First-principles data

Within HSE06, Zn on Sn's site next to a vacancy of O in rutile SnO2 (P42/mnm) (charge +1, spin 1/2, about Cs symmetry, nucleus: Sn with 6 O at 2.06 to 2.08 Å, 4.82 Å from the atom with the most spin, mean of 2 alike) (remark: the isotropic part lacks core polarization) is found to have a smallest-magnitude ¹¹⁹Sn A-tensor principal component of 10.3 MHz, an intermediate-magnitude principal value of the ¹¹⁹Sn hyperfine tensor of 12.7 MHz and a largest-magnitude ¹¹⁹Sn A-tensor principal component of 12.8 MHz.